DFT results

compound & space group & theory & energy of formation [eV per atom] \\
\hline
AuFHg$_{2}$Te$_{2}$ & P-1 & r2SCAN+D4 & -0.54 \\
BiHgSr & P6$_{3}$mc & DFT-r2SCAN & -0.64 \\
Br$_{6}$K$_{2}$Ta & I4/mmm & DFT-r2SCAN & -1.48 \\
Cu$_{3}$PSe$_{4}$ & Pmn2$_{1}$ & r2SCAN+rVV10 & -0.20 \\
Cs$_{3}$IO$_{5}$ & Cmcm & DFT-r2SCAN & -1.25 \\
BGdIrNi$_{3}$ & Cmm2 & DFT-r2SCAN & -0.49 \\
CdO$_{6}$Pa$_{2}$ & I4$_{1}$/amd & DFT-r2SCAN & -3.17 \\
2H delafossite CuInO$_{2}$ & - & DFT-HSE06 & -1.22 \\
Cs2Ag2F9 & C2/m & DFT-r2SCAN & -1.75 \\
Cs$_{2}$F$_{6}$GaTl & Fm-3m & DFT-PBEsol & -2.60 \\
B$_{4}$TaV & Immm & DFT-PBE & -0.69 \\
KZn3Sb2As & P4/nmm & r2SCAN+rVV10 & -0.19 \\